{"compound": "Fe2Co5Ni5", "space_group": "C2/m", "system": "neutral H interstitial, 36-atom cell", "method": "r²SCAN", "largest shift of a host atom [Å]": 0.058}
{"compound": "zirconium titanium telluride ZrTiTe3", "space_group": "P2_1/m, monoclinic", "system": "(010) face, film thickness 9.5 Å", "method": "vdW-DF3-opt2", "density of states within about 0.2 eV of the Fermi level [states/eV per atom]": 0.580}
{"compound": "germanium monosulfide", "system": "2D sheet", "method": "HSE", "computed widest gap near the Fermi level [eV]": 3.272, "computed gap between filled and empty levels [eV]": 3.272}
{"compound": "SnGeSe4", "space_group": "P-42c", "method": "HSE", "lattice constant a [Å]": 6.029, "lattice constant c [Å]": 9.855, "density [g/cm³]": 4.702, "mean distance to the nearest neighbour [Å]": 2.398, "shortest distance between two atoms [Å]": 2.366}